According to optB88-vdW//rev-vdW-DF2, CH₃Br* → CH₃* + Br* on the Si-terminated TaSi₂(101̄2) surface (remark: not checked against measurements) has a reaction energy (each species adsorbed separately) of -1.73 eV. According to HSE06-D3(BJ)//r²SCAN+rVV10, the ligand transfer Cl* + H(Me2amd) → Me2amd* + HCl (Me2amd = N,N'-dimethylacetamidinate), which hands Me2amd to a top Zn atom (originally bonded to 4 Cl) on δ-phase ZnCl₂(100) (1.82 nm² cell) (remark: not checked against measurements; other bonds change too; the product has a lower form) has a reaction energy (from the separated reactants to the separated products) of 1.65 eV. At the rev-vdW-DF2 level, H abstraction from adsorbed BHOC(CH₃)(CHC(CH₃)(O)), giving BOC(CH₃)(CHC(CH₃)(O))* + H*, on Ru(0001) (remark: not checked against measurements) shows a reaction energy (each species adsorbed separately) of 0.05 eV. According to optB88-vdW//rev-vdW-DF2, the reaction CH3NCH2O* → CH3NCH2* + O* on Cu(111) (remark: not checked against measurements) has a reaction energy (each species adsorbed separately) of 0.19 eV. At the RPBE//rev-vdW-DF2 level, H₂O* → OH* + H* on Ir(111) precovered with 13.6 F/nm² (1.03 nm² cell) (remark: not checked against measurements) shows a reaction energy (each species adsorbed separately) of 1.46 eV. According to rev-vdW-DF2, CH₂CH(ads) → CH₂C(ads) + H(ads) on the Mo(111) surface (remark: not checked against measurements) has a reaction energy (each species adsorbed separately) of -0.47 eV. At the rev-vdW-DF2//r²SCAN+rVV10 level, the reaction MoO2Cl2 → MoO2Cl* + Cl* at a full inhibitor layer of butanal (bound by butanal → C4H7O* + ½ H2; 4.0 per nm²), less one molecule per cell, on clean W(110) surface (1.48 nm² cell) (remark: not checked against measurements) shows a reaction energy (from the separated reactants to the adsorbed products) of -3.60 eV. According to r²SCAN+rVV10, the reaction Si-CH3 + HF → Si-F + CH4 of one molecule with one Si-CH3 bond in amorphous hydrogenated silicon carbonitride (a-SiCN:H) containing 39 at.% hydrogen (Si₃₆N₂₂C₂₈H₅₄ model) (at one 1.87 Å bond picked for a low transition state, with the attacked Si bonded to 2 N and 2 C, and the leaving C to 3 H and 1 Si at angles of 110°, 111° and 113° to the bond) (remark: this method missed its lab check on reaction energies; the glass is a bond-switching model) has a reaction energy (from the free gas and the empty glass, with the by-product removed to the gas, negative if favourable) of -1.64 eV. According to r²SCAN+rVV10//rev-vdW-DF2, C₂H₅* → CH₃* + CH₂* on Si-terminated Mo₅Si₃(110) (remark: not checked against measurements) has a reaction energy (each species adsorbed separately) of -0.11 eV. According to rev-vdW-DF2, the Ti(NH)Cl₃*-to-Ti(HCl)NCl₂* step over the N/Ti-terminated TiN(100) facet (remark: this method puts whole depositions too far uphill; a bond is so stretched that an adsorbate may be little more than its pieces) has a reaction energy (each species adsorbed separately) of 2.29 eV. At the r²SCAN+rVV10//rev-vdW-DF2 level, the step in which surface-bound Al(N(CH₃)₂)2 and RhCl(PF₃)₂ react to leave Al(N(CH₃)₂)2Cl and Rh(PF₃)₂ bound to the (110) face of RhAl terminated by aluminum and rhodium (remark: this method puts whole depositions too far uphill) shows a reaction energy (each species adsorbed separately) of -1.04 eV. At the HSE06-D3(BJ)//r²SCAN+rVV10 level, the reaction O-SiMe3* + OH → O-SiMe2(OH)* + Me (ligand's substitution by a radical; following O-H* + SiMe3(NMe2) → O-SiMe3* + HNMe2; the grafted Si is bonded to one O of the surface) on alpha-cristobalite SiO₂ (101) surface, single silanol coverage 4.9 /nm² (1.63 nm² cell) (remark: not checked against measurements; other bonds change too) shows a reaction energy (from the separated reactants to the separated products) of -1.61 eV, a reaction energy (from the separated reactants to the adsorbed products, before desorption) of -1.88 eV and a desorption energy of the gaseous product of 0.27 eV. According to RPBE//rev-vdW-DF2, CH₂CHOH(ads) → CH₂COH(ads) + H(ads) on the Ni(111) surface (remark: not checked against measurements) has a reaction energy (each species adsorbed separately) of 0.00 eV. According to rev-vdW-DF2, the Langmuir–Hinshelwood step acac(a) + HCOOH(a) → Hacac(a) + HCOO(a) over Co(0001) (Hacac: acetylacetone (enol), acac: acetylacetonate) (remark: not checked against measurements) has a reaction energy (each species adsorbed separately) of -0.16 eV. According to r²SCAN+rVV10, the reaction GeH3* + H* → GeH2* + H2(g) (elimination from an adsorbed fragment; the group's H leaves with the other site's H) at neighbouring atoms of two dimers in one row (Ge-GeH3 and Ge-H) on otherwise H-covered Ge(001) with a (2×1) reconstruction (2.56 nm² cell) (remark: not checked against measurements) has a reaction energy (to the separated products) of 0.91 eV and a reaction energy (to the adsorbed products, before desorption) of 2.22 eV. According to rev-vdW-DF2, the elementary step CO* → C* + O* on IrAl(110) (Al/Ir-terminated) (remark: not checked against measurements) has a reaction energy (each species adsorbed separately) of 1.50 eV. According to HSE06-D3(BJ)//r²SCAN+rVV10, the reaction [C5H7O2]* + HfCl4 → Cl* + [C5H7O2]HfCl3* at a full inhibitor layer of acetylacetone (enol) (bound by Hacac + OH* → C5H7O2* + H2O; 2.0 per nm²), less one molecule per cell, on amorphous TiO2 with 4.1 OH per nm² (1.46 nm² cell) (remark: not checked against measurements; one patch of a glass that a learned potential made) has a reaction energy (from the separated reactants to the adsorbed products) of -1.46 eV. At the r²SCAN+rVV10//rev-vdW-DF2 level, the reaction H2* → 2 H* on Al/Sc-terminated Al3Sc(111) precovered with 13.8 Al per nm² (1.16 nm² cell) (remark: not checked against measurements) shows a reaction energy (each species adsorbed separately) of 0.08 eV. At the r²SCAN+rVV10//rev-vdW-DF2 level, SiI₂N(CH₃)₂* dissociation to N(CH₃)₂* + SiI₂* on Si-terminated WSi₂(112) (tetragonal phase) (remark: not checked against measurements; a pose with a barely broken bond is lower) shows a reaction energy (each species adsorbed separately) of 0.01 eV. According to rev-vdW-DF2//r²SCAN+rVV10, the etch step Cl2(g) → Cl (on 1 Pt) + Cl (on 3 Pt) (Cl2 breaking its Cl-Cl bond) on clean Pt(111) surface (1.07 nm² cell) (remark: not checked against measurements; its electronic state is in doubt) has a reaction energy (from the separated reactants to the product) of -2.54 eV. According to r²SCAN+rVV10, the reaction C6H6N* + H2O → aniline + OH* at a full inhibitor layer of aniline (bound by aniline + OH* → C6H6N* + H2O; 4.5 per nm²) on amorphous Al₂O₃ with 7.2 OH/nm² (1.11 nm² cell) (remark: this method missed its lab check on layers' densities and losses; one patch of a glass that a learned potential made; the slab has a lower form) has a reaction energy (from the separated reactants to the adsorbed products) of -0.68 eV, a reaction energy (from the separated reactants to the separated products) of -0.20 eV and a desorption energy of the gaseous product of 0.48 eV. At the RPBE//rev-vdW-DF2 level, CH₂NH* → CH₂* + NH* on Al-terminated θ-CuAl₂(001) (remark: not checked against measurements) shows a reaction energy (each species adsorbed separately) of -0.95 eV. According to optB88-vdW//rev-vdW-DF2, Ni(CH₂CHCH₂)₂* dissociation into Ni(CH₂CHCH₂)* and CH₂CHCH₂* on the Ni/Si-terminated NiSi(111) surface (remark: this method puts whole depositions too far uphill) has a reaction energy (each species adsorbed separately) of -1.61 eV. According to rev-vdW-DF2, HCO* → CO* + H* on the Si-terminated CoSi₂(111) surface (remark: not checked against measurements) has a reaction energy (each species adsorbed separately) of -0.56 eV. At the rev-vdW-DF2 level, the dissociation step Mo(NH)F₄(ad) → MoF₄(ad) + NH(ad) on β-Mo₂N(001) with mixed Mo/N termination (remark: this method puts whole depositions too far uphill) shows a reaction energy (each species adsorbed separately) of -0.11 eV. According to optB88-vdW//rev-vdW-DF2, CH₂CHCCH* → CH₂CHCC* + H* on the Al-terminated Al₃Ta(110) surface (remark: not checked against measurements) has a reaction energy (each species adsorbed separately) of 0.31 eV. At the r²SCAN+rVV10//rev-vdW-DF2 level, the conversion of Ru(CH₃CH(CH₂)CH₃)Cl₃* + H* to RuCl₃* + CH₃CH(CH₃)CH₃* over the Al-terminated (100) surface of RuAl (remark: this method puts whole depositions too far uphill; a bond is so stretched that an adsorbate may be little more than its pieces) shows a reaction energy (each species adsorbed separately) of 0.32 eV. According to HSE06-D3(BJ)//r²SCAN+rVV10 with a ωB97M-V cluster correction, the etch step (*Si)GeH3 + H(g) → *Si• + GeH4(g) (H• breaking the last Ge-Si back bond, from the Ge side; once the site has reacted with 2 H2) on H-terminated Si₀.₅Ge₀.₅(100)-(2×1) surface with one H per dimer atom (at a site where one Ge atom starts bonded to H at 1.53, H at 1.53, H at 1.54, Si at 2.39 Å, 1.22 nm² cell) (remark: not checked against measurements; one random arrangement of the alloy) has a reaction energy (from the separated reactants to the adsorbed products, before desorption) of -1.39 eV. At the rev-vdW-DF2//r²SCAN+rVV10 level, the reaction O-H* + O-Hf(NEtMe)3* → (O)2Hf(NEtMe)2* + HNEtMe (later ligand exchange; following O-H* + Hf(NEtMe)4 → O-Hf(NEtMe)3* + HNEtMe; the grafted Hf is bonded to two O and one OH of the surface) on hydroxylated monoclinic HfO₂(001) surface with a bridging OH density of 7.6 nm⁻² (1.06 nm² cell) (remark: not checked against measurements) shows a reaction energy (to the separated products) of 0.34 eV, a reaction energy (to the separated products, at the best site found) of 0.27 eV, a reaction energy (to the adsorbed products, before desorption) of -0.76 eV and a desorption energy of the gaseous product of 1.10 eV. According to rev-vdW-DF2 on r²SCAN+rVV10 geometries, the reaction Si-CH3 + H2S → Si-SH + CH4 of one molecule with one Si-CH3 bond in low-k organosilicate glass (SiCOH) with a 2:3 CH3:Si ratio (Si₂₇C₁₈O₄₅H₅₄ supercell) (at one 1.83 Å bond picked as typical, with the attacked Si bonded to 3 O and 1 C, and the leaving C to 3 H and 1 Si at angles of 109°, 110° and 113° to the bond) (remark: the same calculation in r2SCAN+rVV10 missed its lab check on reaction energies; the glass is a bond-switching model) has a reaction energy (from the free gas and the empty glass, with the by-product removed to the gas, negative if favourable) of -0.63 eV. According to optB88-vdW//rev-vdW-DF2, the reaction SiCl₃I* → SiCl₃* + I* on Ru/Si-terminated CsCl-type RuSi(110) (remark: not checked against measurements) has a reaction energy (each species adsorbed separately) of -1.66 eV. According to HSE06-D3(BJ)//r²SCAN+rVV10, the reaction SiH3Cl(g) → SiH3* + Cl* (dissociative adsorption) at two neighbouring atoms of a step's edge (bare Si and bare Si) on H-covered 4H-SiC(0001̄) with bilayer steps, apart from the reacting sites (2.62 nm² cell) (remark: not checked against measurements; a structure isn't fully relaxed; its electronic state is in doubt) has a reaction energy (from the separated reactants to the product) of -3.50 eV.